DFT results

Fr3YS3 (space group C2/m) was studied in r²SCAN+rVV10, where its average volume of francium atoms by Bader partitioning equals 46.0 Å^3, its average volume of yttrium atoms by Bader partitioning equals 17.1 Å^3 and its average volume of sulfur atoms by Bader partitioning equals 42.8 Å^3. Sn4AsSe6 (space group Cc) was studied in r²SCAN+rVV10, where its average volume of tin atoms by Bader partitioning equals 25.3 Å^3, its average volume of arsenic atoms by Bader partitioning equals 21.6 Å^3 and its average volume of selenium atoms by Bader partitioning equals 31.3 Å^3. Within r²SCAN, CaYGa2 (space group Fm-3m) is found to have an average volume of calcium atoms by Bader partitioning of 14.0 Å^3, an average volume of yttrium atoms by Bader partitioning of 18.0 Å^3 and an average volume of gallium atoms by Bader partitioning of 30.6 Å^3. Within r²SCAN, CuRhIrS4 (space group Imma) is found to have an average volume of copper atoms by Bader partitioning of 14.1 Å^3, an average volume of rhodium atoms by Bader partitioning of 13.7 Å^3, an average volume of iridium atoms by Bader partitioning of 15.1 Å^3 and an average volume of sulfur atoms by Bader partitioning of 18.9 Å^3. Li3MgNi3O8 (space group P1) was studied in r²SCAN+U, where its average volume of lithium atoms by Bader partitioning equals 3.0 Å^3, its average volume of magnesium atoms by Bader partitioning equals 4.1 Å^3, its average volume of nickel atoms by Bader partitioning equals 6.9 Å^3 and its average volume of oxygen atoms by Bader partitioning equals 12.4 Å^3. Within r²SCAN, Ag4AuZn4 (space group I4/mmm) is found to have an average volume of silver atoms by Bader partitioning of 16.9 Å^3, an average volume of gold atoms by Bader partitioning of 20.1 Å^3 and an average volume of zinc atoms by Bader partitioning of 13.8 Å^3. Within r²SCAN, La3ZnIn3 (space group C2/m) is found to have an average volume of lanthanum atoms by Bader partitioning of 27.2 Å^3, an average volume of zinc atoms by Bader partitioning of 22.8 Å^3 and an average volume of indium atoms by Bader partitioning of 34.7 Å^3. LiIO3 (space group P63) was studied in r²SCAN, where its average volume of lithium atoms by Bader partitioning equals 3.0 Å^3, its average volume of iodine atoms by Bader partitioning equals 17.0 Å^3 and its average volume of oxygen atoms by Bader partitioning equals 15.6 Å^3. EuB2Se4 (space group I422) was studied in r²SCAN, where its average volume of europium atoms by Bader partitioning equals 21.8 Å^3, its average volume of boron atoms by Bader partitioning equals 6.8 Å^3 and its average volume of selenium atoms by Bader partitioning equals 29.8 Å^3. Within r²SCAN+rVV10, TlCdTeCl (space group P3m1) is found to have an average volume of thallium atoms by Bader partitioning of 32.5 Å^3, an average volume of cadmium atoms by Bader partitioning of 23.6 Å^3, an average volume of tellurium atoms by Bader partitioning of 43.8 Å^3 and an average volume of chlorine atoms by Bader partitioning of 35.0 Å^3. Within r²SCAN, Sc2FePt (space group P4/mmm) is found to have an average volume of scandium atoms by Bader partitioning of 10.7 Å^3, an average volume of iron atoms by Bader partitioning of 21.5 Å^3 and an average volume of platinum atoms by Bader partitioning of 25.6 Å^3. MoSCl3 (space group C2/c) was studied in r²SCAN+U+rVV10, where its average volume of molybdenum atoms by Bader partitioning equals 12.5 Å^3, its average volume of sulfur atoms by Bader partitioning equals 22.8 Å^3 and its average volume of chlorine atoms by Bader partitioning equals 28.2 Å^3. La2Co3NiAs4 (space group P-4m2) was studied in r²SCAN, where its average volume of lanthanum atoms by Bader partitioning equals 20.0 Å^3, its average volume of cobalt atoms by Bader partitioning equals 12.9 Å^3, its average volume of nickel atoms by Bader partitioning equals 13.6 Å^3 and its average volume of arsenic atoms by Bader partitioning equals 18.9 Å^3. Tl3BiPu3Se8 (space group R-3m) was studied in r²SCAN+rVV10, where its average volume of thallium atoms by Bader partitioning equals 31.8 Å^3, its average volume of bismuth atoms by Bader partitioning equals 24.1 Å^3, its average volume of plutonium atoms by Bader partitioning equals 21.0 Å^3 and its average volume of selenium atoms by Bader partitioning equals 34.6 Å^3. Within r²SCAN, NiRhAu2 (space group P4mm) is found to have an average volume of nickel atoms by Bader partitioning of 10.4 Å^3, an average volume of rhodium atoms by Bader partitioning of 14.8 Å^3 and an average volume of gold atoms by Bader partitioning of 17.3 Å^3. gallium metaphosphate (space group P21/c) was studied in r²SCAN, where its average volume of gallium atoms by Bader partitioning equals 6.6 Å^3, its average volume of phosphorus atoms by Bader partitioning equals 2.8 Å^3 and its average volume of oxygen atoms by Bader partitioning equals 16.3 Å^3. titanium(III) sulfide (space group Cc) was studied in r²SCAN, where its average volume of titanium atoms by Bader partitioning equals 9.2 Å^3 and its average volume of sulfur atoms by Bader partitioning equals 23.1 Å^3. MgPt2In3 (space group Pmc21) was studied in r²SCAN, where its average volume of magnesium atoms by Bader partitioning equals 6.6 Å^3, its average volume of platinum atoms by Bader partitioning equals 27.1 Å^3 and its average volume of indium atoms by Bader partitioning equals 19.5 Å^3. Rb2CaThSe4 (space group P2/m) was studied in r²SCAN+rVV10, where its average volume of rubidium atoms by Bader partitioning equals 28.8 Å^3, its average volume of calcium atoms by Bader partitioning equals 14.3 Å^3, its average volume of thorium atoms by Bader partitioning equals 22.3 Å^3 and its average volume of selenium atoms by Bader partitioning equals 40.5 Å^3. Within r²SCAN+rVV10, TlInBi (space group P-6m2) is found to have an average volume of thallium atoms by Bader partitioning of 28.1 Å^3, an average volume of indium atoms by Bader partitioning of 27.3 Å^3 and an average volume of bismuth atoms by Bader partitioning of 32.4 Å^3. Zn2FeTa2O8 (space group C2/c) was studied in r²SCAN+U, where its average volume of zinc atoms by Bader partitioning equals 9.4 Å^3, its average volume of iron atoms by Bader partitioning equals 9.6 Å^3, its average volume of tantalum atoms by Bader partitioning equals 9.3 Å^3 and its average volume of oxygen atoms by Bader partitioning equals 12.6 Å^3. KSnSb (space group P63mc) was studied in r²SCAN+rVV10, where its average volume of potassium atoms by Bader partitioning equals 23.8 Å^3, its average volume of tin atoms by Bader partitioning equals 39.8 Å^3 and its average volume of antimony atoms by Bader partitioning equals 44.2 Å^3. Rb2Pb(SeO3)2 (space group R-3m) was studied in r²SCAN, where its average volume of rubidium atoms by Bader partitioning equals 25.4 Å^3, its average volume of lead atoms by Bader partitioning equals 22.0 Å^3, its average volume of selenium atoms by Bader partitioning equals 17.3 Å^3 and its average volume of oxygen atoms by Bader partitioning equals 17.0 Å^3. Within r²SCAN+rVV10, Pd2PtBi6 (space group P-31m) is found to have an average volume of palladium atoms by Bader partitioning of 20.6 Å^3, an average volume of platinum atoms by Bader partitioning of 26.1 Å^3 and an average volume of bismuth atoms by Bader partitioning of 28.7 Å^3. Within r²SCAN, Sc8Fe2Ga (space group C2/m) is found to have an average volume of scandium atoms by Bader partitioning of 15.2 Å^3, an average volume of iron atoms by Bader partitioning of 35.9 Å^3 and an average volume of gallium atoms by Bader partitioning of 39.9 Å^3. Within r²SCAN, Sr2Rh6As5 (space group I4/mmm) is found to have an average volume of strontium atoms by Bader partitioning of 19.0 Å^3, an average volume of rhodium atoms by Bader partitioning of 17.7 Å^3 and an average volume of arsenic atoms by Bader partitioning of 20.2 Å^3. KSmTe2 (space group R-3m) was studied in r²SCAN+rVV10, where its average volume of potassium atoms by Bader partitioning equals 22.2 Å^3, its average volume of samarium atoms by Bader partitioning equals 20.2 Å^3 and its average volume of tellurium atoms by Bader partitioning equals 50.8 Å^3. Within r²SCAN, BaAl3Ge3 (space group Pm-3n) is found to have an average volume of barium atoms by Bader partitioning of 30.7 Å^3, an average volume of aluminum atoms by Bader partitioning of 10.4 Å^3 and an average volume of germanium atoms by Bader partitioning of 38.0 Å^3. Within r²SCAN+rVV10, ordered Ba0.25Sr0.75I2 (space group R-3m) is found to have an average volume of barium atoms by Bader partitioning of 29.3 Å^3, an average volume of strontium atoms by Bader partitioning of 20.8 Å^3 and an average volume of iodine atoms by Bader partitioning of 57.0 Å^3. gallium arsenate (space group I41md) was studied in r²SCAN, where its average volume of gallium atoms by Bader partitioning equals 6.7 Å^3, its average volume of arsenic atoms by Bader partitioning equals 6.1 Å^3 and its average volume of oxygen atoms by Bader partitioning equals 11.1 Å^3. Within r²SCAN, Mg5Zn6 (space group Cmmm) is found to have an average volume of magnesium atoms by Bader partitioning of 7.0 Å^3 and an average volume of zinc atoms by Bader partitioning of 26.1 Å^3. Within r²SCAN, Sc2NiRh5B2 (space group P4/mbm) is found to have an average volume of scandium atoms by Bader partitioning of 9.7 Å^3, an average volume of nickel atoms by Bader partitioning of 11.6 Å^3, an average volume of rhodium atoms by Bader partitioning of 16.7 Å^3 and an average volume of boron atoms by Bader partitioning of 7.4 Å^3.